Calculated properties

I-42d CdSnAs2(100) on F-43m AlSb(100), fit 2; r²SCAN+rVV10; ideal work of adhesion 1.78 J/m^2; minimum film–substrate interatomic distance 2.47 Å; interface dipole potential step -0.72 eV